Computed values

TASK on r²SCAN geometries gives F-43m SiGe containing 7.3×10²⁰ cm⁻³ of P_Ge defects (3.12% of Ge sites) (ordered alloy, periodic array of neutral dopants, at the undoped r2SCAN lattice, no spin-orbit coupling) (remark: not checked against measurements) a band velocity at the Fermi surface normalized to the undoped band's (corrected for the dopant array's band folding) of 0.95, a spectral weight of the unfolded band at the Fermi surface of 88 %, a site-projected band weight on P (Fermi surface) of 5.6 % and a projected weight of the undoped band on the atom to be replaced, at the Fermi surface of 1.6 %.

LAK on r²SCAN geometries gives F-43m GaAs containing 6.9×10²⁰ cm⁻³ of Zn_Ga defects (3.12% of Ga sites) (periodic array of neutral dopants, at the undoped r2SCAN lattice, no spin-orbit coupling) (remark: not checked against measurements) a band velocity at the Fermi surface normalized to the undoped band's (corrected for the dopant array's band folding) of 0.99, a spectral weight of the unfolded band at the Fermi surface of 95 %, a site-projected band weight on Zn (Fermi surface) of 2.6 % and a projected weight of the undoped band on the atom to be replaced, at the Fermi surface of 0.9 %.